DFT results

* brookite (titanium dioxide): r²SCAN+U total magnetic moment per atom 0.0 μB/atom
* BeReON2H [R3m], (0001) surface: r²SCAN+rVV10 (remark: may be polar) γ_surf 2.0 J m-2